Simulation summary

initially clean amorphous Al2O3 with 14.4 O atoms per nm² replaced by S, 1.11 nm² surface cell by r²SCAN+rVV10 (remark: a rebuilt layer, which a real surface needn't reach; one patch of a glass that a learned potential made; the slab may be too thin) => vacuum level offset between the modified and unmodified surfaces (modified minus unmodified), referenced to the bulk-like region of the slab 1.15 eV
GaN(10-10), with one F on each top Ga and one H on each top N, after adsorbing 8.1 HF per nm², 0.99 nm² cell by r²SCAN+rVV10 (remark: a rebuilt layer, which a real surface needn't reach) => vacuum level offset between the modified and unmodified surfaces (modified minus unmodified), referenced to the bulk-like region of the slab 0.48 eV
pristine anatase TiO2(001) after O-to-S substitution at 1.6 sites per nm², 1.28 nm² surface cell by RPBE//r²SCAN+rVV10 (remark: the starting surface has a lower form) => vacuum level offset between the modified and unmodified surfaces (modified minus unmodified), referenced to the bulk-like region of the slab 0.67 eV
a rearranged form of fluorinated hexagonal La2O3(0001), with F, after adsorbing 0.8 HF per nm², 1.20 nm² cell by HSE06//r²SCAN+rVV10 (remark: a rebuilt layer, which a real surface needn't reach) => vacuum level offset between the modified and unmodified surfaces (modified minus unmodified), referenced to the bulk-like region of the slab -0.26 eV
hydroxylated monoclinic ZrO2(001), with 7.5 bridging OH per nm², after adsorbing 5.6 HCl per nm², 1.07 nm² cell by RPBE//r²SCAN+rVV10 (remark: a rebuilt layer, which a real surface needn't reach) => vacuum level offset between the modified and unmodified surfaces (modified minus unmodified), referenced to the bulk-like region of the slab 1.71 eV
(10-10)-oriented β-phase Si3N4, starting from a bare surface, with 3.0 adsorbed H per square nanometer, 1.32 nm² surface cell by rev-vdW-DF2//r²SCAN+rVV10 (remark: a rebuilt layer, which a real surface needn't reach) => vacuum level offset between the modified and unmodified surfaces (modified minus unmodified), referenced to the bulk-like region of the slab -0.72 eV
diamond(111), with one H on each top C atom, after replacing 1.1 H per nm² by F, 0.88 nm² surface cell by r²SCAN+rVV10 (remark: this method missed its lab check on level shifts) => vacuum level offset between the modified and unmodified surfaces (modified minus unmodified), referenced to the bulk-like region of the slab 0.32 eV